Computed values

Formula; Symmetry; Case; Theory; Remark; Result
anapaite (Ca2Fe(PO4)2·4H2O); -; (001) surface, O termination above OH, from the bulk band edges; DFT-HSE06; -; E_vac − E_VBM 6.29 eV
Ba1 Cu1 Se3 Y1; Cmcm, #63; vacancy on the Ba sublattice (V(Ba)), optimal growth conditions for forming the defect; r2SCAN+rVV10 with HSE06 band edges; further charges may be stable; "formation energy at the VBM for charge state -1 1.55 eV; formation energy at the VBM for charge state -2 1.88 eV"
SrMo0.5Ge0.5O3; P4/mmm; random alloy; DFT-HSE06; -; calculated band gap 1.27 eV
baddeleyite-type hafnium oxide; -; C substitutional on O adjacent to Cu at an interstitial site (C(O)–Cu(i)); DFT-r2SCAN; "the host may rearrange around C_O–Cu_i(+4); a level of C_O–Cu_i may be missing"; metastable (3+/4+) charge transition level above the VBM 1.56 eV
Au1 Pd1 Y2(100) surface; P2_1/m, #11; 2 Y termination above PdAu; DFT-r2SCAN; -; surface energy γ 1.05 J m⁻²
B4 Mn3(112) surface; Immm, #71; B termination above MnB; DFT-r2SCAN; -; work function φ 4.81 eV
Mg3CdTe4; P-43m; Te vacancy, in the growth that favours it most; r2SCAN+rVV10 with HSE06 band edges; -; "formation energy at the VBM for charge state +2 -0.12 eV; formation energy at the VBM for charge state +1 1.51 eV; formation energy at the VBM for charge state 0 2.46 eV; formation energy at the VBM for charge state -1 4.92 eV; formation energy at the VBM for charge state -2 7.78 eV"
MnVSbO6; Pbcn; (010) surface, ending in 2 O over Mn, from the bulk band edges; r2SCAN+U; -; E_vac − E_VBM 5.68 eV